DFT results

Q: What does DFT (r2SCAN) give for Sr2MgZn (space group P4/mmm)?
A: The real permittivity ε′ at 633 nm is -5.1 and the ε″(633 nm) is 12.

Task: estimate the DFT (r2SCAN) result for Au₂NiMg₄ (space group R3̄m).
Answer: (ρλ)_max (worst transport axis) 19.4 ×10⁻¹⁶ Ω m²

Q: What does DFT (r2SCAN) give for NpUN₂ (space group R3̄m)?
A: The shortest U–N bond length is 2.41 angstrom and the shortest Np–N bond length is 2.49 angstrom.

Task: estimate the DFT (r2SCAN) result for Ho2CrS4 (space group Pca21).
Answer: me* (DOS) 0.73 m0, effective conduction band density of states (300 K) 1.6e+19 cm^-3, energy separation to the next conduction band of the same spin 0.16 eV, valence-band hole effective mass 2.6 m0, m*_DOS,h 2.7 m0 and effective density of states in the valence band at room temperature 1.1e+20 cm^-3